Calculated properties

Compound	Symmetry	Case	Functional	Ionization potential (IP) [eV]
Bi3SbSe3Te3	Pm	sheet, 2 layers	LDA	5.34
Ga4Al2Sb3As3	Cm	(010) surface plane, 18.8 Å film	PBEsol	4.66
Cs2LiVS4	Fddd	(100) surface plane, 5.8 Å film	PBE	3.34
ordered Zn0.25Cd0.75Se	I-42m	2D form, 5 layers	rVV10	5.82